{"formula": "melt-quenched amorphous InGaZnO4 (quench rate 270 K/ps)", "case": "O atom (bonded to 3 In and 1 Ga; 2.77 Å from the defect) at an O vacancy holding one H (charge -1; as H on metal; the missing O was bonded to 2 In and 1 Ga; nearest metals Zn at 1.5 Å, In at 1.9 Å, Zn at 2.1 Å, Zn at 2.6 Å and Ga at 3.0 Å)", "xc": "DFT (r2SCAN)", "remark": "such values missed their lab check; a learned potential made the glass; metals trap two of the electrons, and in HSE06 such forms are almost never as stable as charge +1; includes a lasting rearrangement of the glass", "¹⁷O NMR quadrupolar coupling parameter C_Q [MHz]": -1.64, "EFG tensor asymmetry": 0.76}